First-principles data

When Se_Sb in ordered AlSb₀.₅As₀.₅ (P4̄m2) (chemically ordered alloy) is calculated with HSE06, the distance from the Se atom to its nearest neighbour, Al (charge +1) is 2.58 Å and the displacement of the Se atom from the lattice site (charge +1) is 0.01 Å.